Computed values

- ordered Ta0.5Nb0.5N (space group P4/mmm): GGA-PBEsol formation energy -1.14 eV per atom